RPBE//rev-vdW-DF2 predicts that surface-bound SiH on the (100) facet of rhodium (slab cell with a surface area of 1.16 nm²) (remark: a forced packing, past saturation) has an E_f per adsorbate at 14.6 nm⁻² (average, referenced to SiH4(g) and H2(g)) of -1.22 eV.

r²SCAN+rVV10//rev-vdW-DF2 predicts that an adlayer of NH2 on Al/Cu-terminated θ-CuAl2(101) (1.41 nm² cell) (remark: not checked against measurements; the surface itself rearranges) has an E_f per adsorbate at 2.8 nm⁻² (average, referenced to NH3(g) and H2(g)) of -1.00 eV, an E_f per adsorbate at 4.3 nm⁻² (average, referenced to NH3(g) and H2(g)) of -0.98 eV, an E_f per adsorbate at 5.7 nm⁻² (average, referenced to NH3(g) and H2(g)) of -0.92 eV, an E_f per adsorbate at 8.5 nm⁻² (average, referenced to NH3(g) and H2(g)) of -0.78 eV and an E_f per adsorbate at 9.9 nm⁻² (average, referenced to NH3(g) and H2(g)) of -0.74 eV.